[r²SCAN ΔSCF on r²SCAN+rVV10 geometries] α-Al₂O₃ (0001) (hydroxylated, bridging OH: 15.3 nm⁻²), Co atom (in C5H5Co; bonded to 5 C, and to 3 O of the surface) of the adsorbed product of the step O-H* + CoCp2 → O-Co(C5H5)* + CpH, 0.73 nm⁻² coverage (remark: not checked against measurements; the program warned about the relaxation's electronic state; the product may have lower forms; about the mean of a spin-split line; functionals disagree widely; less sure for a transition metal in a compound): initial-state part of the Co 2p3/2 shift (relative to Co bonded to 7 C in gaseous CoCp(CO)2) = -1.97 eV